Crystal  Case  Theory  Remark  Isotropic ¹⁷O hyperfine coupling [MHz]  Principal ¹⁷O hyperfine value (smallest in size) [MHz]  Principal ¹⁷O hyperfine value (middle in size) [MHz]  Principal ¹⁷O hyperfine value (largest in size) [MHz]
amorphous indium gallium zinc oxide with an atomic ratio of In:Ga:Zn = 1:3:2  O atom (neighbours Ga at 1.83 Å (which has 3 O), Zn at 1.95 Å (4 O), In at 2.16 Å (5 O); 3.12 Å from the defect) at an O vacancy (charge +1; the missing O was bonded to 2 Ga and 1 Zn; nearest metals Ga at 1.9 Å, Zn at 2.0 Å, Ga at 2.2 Å, Ga at 3.7 Å and Zn at 3.9 Å)  LAK on r2SCAN geometries  not checked against measurements; a learned potential made the glass; this form is never the stable one in HSE06  -33.9  -22.2  -22.5  -57.0
amorphous indium gallium zinc oxide with an atomic ratio of In:Ga:Zn = 1:4:1  O atom (neighbours Ga at 1.82 Å (which has 4 O), Ga at 1.85 Å (3 O), Zn at 1.89 Å (4 O); 2.93 Å from the defect) at an O vacancy (charge +1; the missing O was bonded to 1 In and 2 Ga; nearest metals Ga at 1.7 Å, Ga at 2.2 Å, In at 2.5 Å, Ga at 3.1 Å and Ga at 3.4 Å)  DFT (r2SCAN)  not checked against measurements; a learned potential made the glass; this form is never the stable one in HSE06  -49.4  -36.5  -37.1  -74.5